La2Rh2Zn, (001) film, about 12 Å thick (on the ordered crystal's own axes) by PBEsol => lattice constant a 5.501 angstrom, cell parameter along the b axis 10.02 angstrom, mean nearest-neighbor separation 2.590 angstrom, height difference Δz between the highest and lowest atoms 10.49 angstrom